First-principles data

We ran PET-MAD-S 1.6 (machine-learned potential) on La2AsSe in P4/mmm and found that its formation enthalpy is -2.1 eV/atom.
We ran DFT-PBEsol on Ir5VNb4 in P4/mmm and found that its formation enthalpy is -0.5 eV/atom.
We ran MS2 on CdHg2STe2 in Cmc21 (remark: doubtful: it includes the strain energy of another functional's geometry) and found that its formation enthalpy is -0.3 eV/atom.
We ran MACE-MPA-0+D3(BJ) (machine-learned potential) on Hf4TeSe3H4I4 in R3m and found that its formation enthalpy is -1.1 eV/atom.
When InAuSc in P-62m is calculated with hybrid DFT (HSE06) (remark: doubtful: it includes the strain energy of another functional's geometry), the formation enthalpy is -0.7 eV/atom.
When WTaS2Te2 in P-6m2 is calculated with r2SCAN+rVV10+SOC, the formation enthalpy is -0.7 eV/atom.
We ran mBEEF on Ni4SrO8 in R-3m (remark: doubtful: it includes the strain energy of another functional's geometry) and found that its formation enthalpy is -1.4 eV/atom.
We ran MACE-MPA-0 (machine-learned potential) on Sn2Si4CGe5 in R3 and found that its formation enthalpy is 0.2 eV/atom.
We ran PET-OMAD-S (machine-learned potential) on Au4Ag3 in Immm and found that its formation enthalpy is 0.0 eV/atom.
When Au3Mg5 in I4/mcm is calculated with r2SCAN+SOC (remark: doubtful: it includes the strain energy of another functional's geometry), the formation enthalpy is -0.6 eV/atom.
When Ni3Co5Fe8 in P4mm is calculated with r2SCAN+rVV10 (remark: doubtful: it includes the strain energy of another functional's geometry), the formation enthalpy is -0.1 eV/atom.
We ran DFT (r2SCAN) on Ga2In4SbP5 in C2 and found that its formation enthalpy is -0.3 eV/atom.
We ran PET-OMAD-S (machine-learned potential) on AlLa2Si in Amm2 and found that its formation enthalpy is -0.6 eV/atom.
When LiAgAl2Sn2Se8 in Imm2 is calculated with DFT (r2SCAN), the formation enthalpy is -0.7 eV/atom.
When CaSrSb2O2Se3 in Cm is calculated with OFR2, the formation enthalpy is -1.6 eV/atom.
When HfZrNbS6 in P312 is calculated with vdW-DF3-opt2 (remark: doubtful: it includes the strain energy of another functional's geometry), the formation enthalpy is -1.5 eV/atom.